First-principles data

Compound  Space group  Case  Method  Result
PdSiS3  C2/m  -1.5% uniaxial strain along [010]  DFT (LDA)  strain-induced change in total energy 1.904 meV/atom; axial stress under uniaxial loading (tensile positive) -2.118 GPa
ZnS  P63mc  +1% biaxial strain parallel to (0001)  r²SCAN+D3(BJ)  strain-induced change in total energy 1.966 meV/atom; average in-plane stress (σ_xx + σ_yy)/2 (tensile > 0) 1.614 GPa